Computed values

Q: What does DFT-r2SCAN give for the (100) surface of ScPd2In7 in I4/mmm (6.8 Å film)?
A: The density of states within about 0.2 eV of the Fermi energy is 0.585 states/eV per atom.

Q: What does DFT-r2SCAN give for the FeLaSi₂(0 0 1) surface in Cmcm (6.0 Å slab)?
A: The density of states within about 0.2 eV of the Fermi energy is 0.395 states/eV per atom, the near-EF spin polarization is -30.84 % and the max. atomic spin moment ms is 2.264 Bohr magnetons.

Task: estimate the BEEF-vdW result for the Cu₂InLu₂(1 0 0) surface in P4/mbm (3.6 Å slab).
Answer: density of states within about 0.2 eV of the Fermi energy 0.908 states/eV per atom

Q: What does HSE12s give for LaScZn₂ in P4/mmm?
A: The density of states within about 0.2 eV of the Fermi energy is 0.868 states/eV per atom and the average band velocity magnitude at EF is 3.031 10⁵ m/s.

Q: What does DFT-PBEsol give for the MnMoTa₂(1 1 0) surface in P4/mmm (4.4 Å slab)?
A: The density of states within about 0.2 eV of the Fermi energy is 1.372 states/eV per atom, the near-EF spin polarization is -16.47 % and the max. atomic spin moment ms is 1.244 Bohr magnetons.

Task: estimate the DFT-r2SCAN result for a (101) film of Sr2Ag2In (about 9 Å thick (on the ordered crystal's own axes), with Ca for the outermost Sr).
Answer: density of states within about 0.2 eV of the Fermi energy 0.640 states/eV per atom

Q: What does DFT-r2SCAN give for the (110) surface of MgZr2Mo in P4/mmm (4.8 Å film)?
A: The density of states within about 0.2 eV of the Fermi energy is 0.974 states/eV per atom.

Q: What does DFT-r2SCAN give for the HgTl(1 1 0) surface in Pm3̄m (5.3 Å slab)?
A: The density of states within about 0.2 eV of the Fermi energy is 0.573 states/eV per atom.

Q: What does DFT-r2SCAN give for the (101) surface of LaY4Ag in P4/mmm (10.4 Å film)?
A: The density of states within about 0.2 eV of the Fermi energy is 1.426 states/eV per atom.

Task: estimate the DFT-PBEsol result for a (112̄0)-oriented film of La₃NZn (around 11 Å in thickness, indices relative to the ordered structure's axes).
Answer: density of states within about 0.2 eV of the Fermi energy 0.952 states/eV per atom

Task: estimate the vdW-DF-C09 result for Ca₂IrZn₆ in P3̄m1 (remark: doubtful).
Answer: density of states within about 0.2 eV of the Fermi energy 0.339 states/eV per atom

Q: What does DFT-HSE06 give for the CoSiTi(0 1 0) surface in P2₁/m (7.3 Å slab)?
A: The density of states within about 0.2 eV of the Fermi energy is 0.433 states/eV per atom.

Task: estimate the DFT-PBEsol result for In₃Ni₇ in C2/m.
Answer: density of states within about 0.2 eV of the Fermi energy 0.759 states/eV per atom, polycrystalline shear modulus in the Voigt-Reuss-Hill approximation 62.95 GPa, Hill-averaged Young's modulus 167.9 GPa, Poisson's ratio (Hill) 0.334, polycrystalline longitudinal sound velocity 5.107 km s⁻¹ and polycrystalline shear wave velocity 2.551 km s⁻¹

Task: estimate the DFT-r2SCAN result for a (101̄1)-oriented film of CoPt₄ (parent-cubic {733} orientation, thickness of about 7 Å, with replacement of the outermost platinum by palladium).
Answer: density of states within about 0.2 eV of the Fermi energy 1.259 states/eV per atom, near-EF spin polarization -28.34 % and max. atomic spin moment ms 2.227 Bohr magnetons

Task: estimate the DFT-PBEsol result for the Ba₂BiCu₂S₅(0 1 0) surface in C2/m (6.0 Å slab).
Answer: density of states within about 0.2 eV of the Fermi energy 0.519 states/eV per atom

Q: What does GAM give for Ca₃Ge₂In₃Pd in P6̄2m?
A: The density of states within about 0.2 eV of the Fermi energy is 0.280 states/eV per atom.

Q: What does rVV10 give for a sheet of MoVSeTe3 in C2/m (3 layers)?
A: The density of states within about 0.2 eV of the Fermi energy is 0.720 states/eV per atom.

Task: estimate the r²SCAN+D3(BJ) result for PtS₆V₂ in C2/m.
Answer: density of states within about 0.2 eV of the Fermi energy 0.177 states/eV per atom

Task: estimate the HSEsol result for the As₆Ca₃Hf₂Y(0 1 0) surface in C2/m (17.8 Å slab).
Answer: density of states within about 0.2 eV of the Fermi energy 0.269 states/eV per atom

Q: What does DFT-r2SCAN give for the Ag₂Pd(0 0 1) surface in I4/mmm (17.8 Å slab)?
A: The density of states within about 0.2 eV of the Fermi energy is 0.338 states/eV per atom.

Q: What does SCAN+rVV10 give for the CaMg₄Pd₂(0 0 1) surface in P4₂/mnm (6.6 Å slab) (remark: doubtful)?
A: The density of states within about 0.2 eV of the Fermi energy is 0.509 states/eV per atom.

Task: estimate the DFT-HSE06 result for the Mo₃Ta₃W₂(1 0 0) surface in Immm (4.8 Å slab).
Answer: density of states within about 0.2 eV of the Fermi energy 0.752 states/eV per atom

Q: What does DFT-HSE06 give for the Al₂BaSi₂(1 0 1) surface in I4/mmm (16.0 Å slab)?
A: The density of states within about 0.2 eV of the Fermi energy is 0.207 states/eV per atom.

Task: estimate the rev-vdW-DF2 result for the Mo₂NbV₆(0 0 1) surface in C2/m (8.7 Å slab).
Answer: density of states within about 0.2 eV of the Fermi energy 1.413 states/eV per atom

Task: estimate the DFT (LDA) result for the CaPt₂ScTi(1 0 0) surface in I4̄m2 (8.7 Å slab).
Answer: density of states within about 0.2 eV of the Fermi energy 1.195 states/eV per atom

Q: What does DFT-PBEsol give for Ta2Ru in I4/mmm?
A: The density of states within about 0.2 eV of the Fermi energy is 0.862 states/eV per atom and the average band velocity magnitude at EF is 3.971 10⁵ m/s.

Task: estimate the DFT (LDA) result for AgO₃Se in P2₁/m.
Answer: density of states within about 0.2 eV of the Fermi energy 0.709 states/eV per atom

Task: estimate the DFT (LDA) result for the (110) surface of Pt5Al in P4/mmm (7.9 Å film) (remark: doubtful).
Answer: density of states within about 0.2 eV of the Fermi energy 1.031 states/eV per atom

Q: What does DFT-PBEsol give for the AlC₂Nb(112̄0) surface in R3̄m (7.8 Å slab) (remark: doubtful)?
A: The density of states within about 0.2 eV of the Fermi energy is 0.350 states/eV per atom.

Q: What does v2-sregTM give for the (101) surface of Sc3Ir2Zn in P4/mmm (9.1 Å film) (remark: doubtful)?
A: The density of states within about 0.2 eV of the Fermi energy is 0.746 states/eV per atom.

Task: estimate the DFT-HSE06 result for the (110) surface of MgLaSi2 in I41/amd (6.0 Å film).
Answer: density of states within about 0.2 eV of the Fermi energy 0.424 states/eV per atom

Task: estimate the DFT-PBEsol result for the C₃Nb₂Ti(0 1 0) surface in C2/m (9.3 Å slab).
Answer: density of states within about 0.2 eV of the Fermi energy 0.424 states/eV per atom